Calculated properties

A (10-10) slab of CrAs (P6_3/mmc) was studied in r2SCAN meta-GGA, where its work function equals 5.3 eV.

Mn8Sn5 (Pnma) was studied in r2SCAN meta-GGA, where its volume equals 18 Å³ per atom.

Within HSE06 hybrid DFT, P4O7S (P-1) is found to have a calculated band gap of 5.2 eV.

Within r2SCAN meta-GGA, KYGeS4 (P2_1) is found to have a density of 3.05 g/cm³, an energy above competing phases of -20 meV/atom and a cohesive energy of 4.42 eV/atom.